Simulation summary

a-SiO$_2$ (4.1 OH/nm²), reaction O-H* + Ru(EtCp)2 → O-Ru(EtCp)* + EtCpH (Ru(EtCp)2 = bis(ethylcyclopentadienyl)ruthenium) at a full inhibitor layer of butyltrihydroxysilane (bound by Si(nBu)(OH)3 + H* → SiC4H11O2* + H2O; 2.8 per nm²), less one molecule per cell,, 1.45 nm² periodic slab, gas held at 10 Pa by transition-state theory on HSE06-D3(BJ)//r²SCAN+rVV10 (remark: not checked against measurements; one patch of a glass that a learned potential made; the separated products may be too high; the slab has a lower form; with estimated vibrations) → E$_A$ (Arrhenius) for volatile product desorption at 250 °C 0.79 eV, lg(k$_{des}$/s⁻¹) for gaseous product desorption, T = 250 °C 10.1
amorphous HfO2 with 6.7 OH per nm², reaction O-H* + SiMe3(NEt2) → O-SiMe3* + HNEt2 (SiMe3(NEt2) = (diethylamino)trimethylsilane), 1.19 nm² cell, gas at 10 Pa by transition-state theory on optB88-vdW//r²SCAN+rVV10 (remark: not checked against measurements; one patch of a glass that a learned potential made) → E$_A$ (Arrhenius) for volatile product desorption at 250 °C 0.62 eV, lg(k$_{des}$/s⁻¹) for gaseous product desorption, T = 250 °C 11.0